Computed values

HSE06 on r²SCAN geometries run on BeTe [F-43m], slip by 1/2[1-10] on (110) (remark: not checked against measurements; the true top may lie between two points) finished: unstable stacking energy, atoms relaxed laterally as well as along the fault normal = 876 mJ/m²
scalar-relativistic r²SCAN run on isolated Ge⁰–Rh⁰ atom pair, lowest-energy state found, ratio of the interatomic potential to the unscreened nuclear repulsion (remark: not checked against measurements) finished: φ(r = 0.7 Å) = 0.0220, φ(r = 0.8 Å) = 0.0153, φ(r = 0.9 Å) = 0.0108, φ(r = 1 Å) = 0.00754, φ(r = 1.1 Å) = 0.00517, φ(r = 1.2 Å) = 0.00342